Compound	Symmetry	Case	Theory	Remark	Result
trigonal BaSi2	P-3m1	-0.8% uniaxial strain along [11-20]	PBEsol	-	DOS within ~0.2 eV of E$_F$ 0.362 states/eV per atom; average Fermi velocity 5.928 10⁵ m/s; Drude plasma energy ħω_p averaged over directions 4.031 eV; direction-averaged resistivity scaling figure of merit (ρ$_{0λ}$) 20.97 10⁻¹⁶ Ω m²; E$_{strained}$ − E$_{unstrained}$ 0.482 meV/atom; uniaxial stress σ (positive in tension) -0.771 GPa
Ti$_2$Hg	I4/mmm	-	HISS	-	DOS within ~0.2 eV of E$_F$ 0.392 states/eV per atom; average Fermi velocity 3.578 10⁵ m/s
MoIrGeSi	P4mm	-	PBEsol	-	DOS within ~0.2 eV of E$_F$ 0.572 states/eV per atom; average Fermi velocity 4.880 10⁵ m/s; G$_{VRH}$ 51.78 GPa; polycrystalline Young's modulus (Hill) 144.8 GPa; C$_{11}$ 293.1 GPa; C$_{12}$ 237.3 GPa
ordered Zr$_{0.5}$Hf$_{0.5}$V$_2$	F$\bar{4}$3m	-	optB88-vdW	-	DOS within ~0.2 eV of E$_F$ 2.006 states/eV per atom
TaWSe2Te2	P3m1	+1% biaxial strain in the (0001) plane, other dimensions held	r2SCAN	-	DOS within ~0.2 eV of E$_F$ 0.478 states/eV per atom
Ba$_2$Cu$_3$S$_5$	Cmmm	(001)-plane biaxial strain: +3%, cell clamped out of plane	HSE06	-	DOS within ~0.2 eV of E$_F$ 0.222 states/eV per atom; E$_{strained}$ − E$_{unstrained}$ 19.24 meV/atom; average in-plane stress (σ$_{xx}$ + σ$_{yy}$)/2 (tensile > 0) 3.897 GPa
IrCd2	Fm-3m	on the lattice of IrIn2	N12-SX	-	DOS within ~0.2 eV of E$_F$ 0.338 states/eV per atom; average Fermi velocity 7.448 10⁵ m/s
IrGa$_2$	Fm$\bar{3}$m	-	HSE06	-	DOS within ~0.2 eV of E$_F$ 0.352 states/eV per atom; average Fermi velocity 10.84 10⁵ m/s
MoRuAu	I4mm	-	PBEsol	-	DOS within ~0.2 eV of E$_F$ 0.897 states/eV per atom; average Fermi velocity 2.375 10⁵ m/s
TaNb3Se2	P4mm	-	LDA (VWN)	-	DOS within ~0.2 eV of E$_F$ 0.635 states/eV per atom
BaCrF$_6$	R$\bar{3}$m	-	r2SCAN	doubtful: the run may have ended in a false, metastable or unconverged electronic or spin state	DOS within ~0.2 eV of E$_F$ 0.635 states/eV per atom
Ti$_2$InAlC	P4/mmm	-	WC	-	DOS within ~0.2 eV of E$_F$ 0.749 states/eV per atom
SrPtGe$_3$	I4mm	-	HSE06	-	DOS within ~0.2 eV of E$_F$ 0.292 states/eV per atom
BaRhCoAs$_2$	I$\bar{4}$m2	-	PBEsol	-	DOS within ~0.2 eV of E$_F$ 0.791 states/eV per atom; G$_{VRH}$ 43.66 GPa; polycrystalline Young's modulus (Hill) 111.8 GPa; C$_{11}$ 147.7 GPa; C$_{12}$ 55.02 GPa; C$_{13}$ 63.90 GPa
Zr$_2$CrAu	Fm$\bar{3}$m	at the lattice parameters of Zr$_2$MoAu	BLYP+SOC	-	DOS within ~0.2 eV of E$_F$ 1.035 states/eV per atom; highest spin moment of any atom 0.001 μB
Ti$_6$CSb	R$\bar{3}$	-	r2SCAN+rVV10	-	DOS within ~0.2 eV of E$_F$ 0.583 states/eV per atom
Nb$_3$Ru$_2$Cu	P4/mmm	-	TPSS	-	DOS within ~0.2 eV of E$_F$ 0.971 states/eV per atom
Ca$_2$PdAu	Fm$\bar{3}$m	(110) in-plane biaxial strain of -1%	MS2	-	DOS within ~0.2 eV of E$_F$ 0.451 states/eV per atom; average Fermi velocity 7.083 10⁵ m/s; E$_{strained}$ − E$_{unstrained}$ 1.364 meV/atom; average in-plane stress (σ$_{xx}$ + σ$_{yy}$)/2 (tensile > 0) -0.979 GPa
Ti3RhCo2	P4/mmm	-	BLYP	-	DOS within ~0.2 eV of E$_F$ 1.214 states/eV per atom; electron spin polarization in an energy window around E$_F$ 1.34 %; highest spin moment of any atom 0.544 μB
L21 ScCu$_2$Al	-	-	optB88-vdW	-	DOS within ~0.2 eV of E$_F$ 0.413 states/eV per atom; average Fermi velocity 5.593 10⁵ m/s
AgAl$_5$	Pmmm	-	MS-B86bl	-	DOS within ~0.2 eV of E$_F$ 0.369 states/eV per atom
Li$_6$InSn	P$\bar{6}$m2	-	HSE12s	-	DOS within ~0.2 eV of E$_F$ 0.364 states/eV per atom
LaCrSi2	Cmcm	-	LDA	not the ground state	DOS within ~0.2 eV of E$_F$ 0.929 states/eV per atom; electron spin polarization in an energy window around E$_F$ 26.83 %; highest spin moment of any atom 1.347 μB
Cu3Au-type NbIr$_3$	-	uniaxial [111] strain of +2%	PBEsol	-	DOS within ~0.2 eV of E$_F$ 0.405 states/eV per atom; average Fermi velocity 5.999 10⁵ m/s; E$_{strained}$ − E$_{unstrained}$ 11.24 meV/atom; uniaxial stress σ (positive in tension) 12.12 GPa